{"compound": "Ni2TiSc", "space_group": "P4/mmm, #123", "method": "GGA-PBEsol", "stiffness matrix element C13 [GPa]": 110.6, "stiffness matrix element C33 [GPa]": 184.9, "stiffness matrix element C44 [GPa]": 45.17, "Poisson's ratio (Voigt–Reuss–Hill average)": 0.356, "longitudinal wave speed cL in a polycrystal [km/s]": 5.656, "polycrystalline shear wave velocity [km/s]": 2.676}
{"compound": "Zn4Sc5La", "system": "(101) surface slab, about 10 Å thick, orientation given in the ordered crystal's axes, with hafnium in place of the outermost scandium", "method": "GGA-PBEsol", "mean nearest-neighbour distance [angstrom]": 2.844, "thickness between the outermost atoms [angstrom]": 8.972, "minimum distance d_min from a substitution site to any atom in the rest of the slab [angstrom]": 2.784}
{"compound": "Ga2Te5", "space_group": "C2/m", "system": "neutral Ga vacancy, 35-atom cell, Te-rich", "method": "PET-OMat-S (machine-learned potential)", "remark": "doubtful: it includes the strain energy of another functional's geometry", "formation enthalpy [eV]": 1.08}
{"compound": "high-pressure delta-V2O5", "system": "vanadium-site Re, site fraction 1/8", "method": "HSE06 hybrid DFT", "remark": "doubtful: the cell isn't fully relaxed", "substitutional energy [eV]": 2.11}
{"compound": "Fe3GaAl", "space_group": "R-3m", "system": "(10-11) surface, 8.3 Å film", "method": "r2SCAN meta-GGA", "remark": "doubtful", "work function [eV]": 4.35}
{"compound": "TaCuAgLiTe4", "space_group": "P222, #16", "method": "GW (G0W0@HSE06)", "theoretical band gap [eV]": 1.96}
{"compound": "(110) BiAuSr surface", "space_group": "F-43m, #216", "system": "10.0 Å thick layer", "method": "BEEF-vdW", "electronic DOS in a window of about ±0.2 eV centered on the Fermi energy [states/eV per atom]": 0.185}
{"compound": "Cu2Ni3Co2", "space_group": "I4mm, #107", "method": "EAM (force field)", "lowest optical phonon frequency at Γ (imaginary shown as negative) [cm^-1]": 85.23}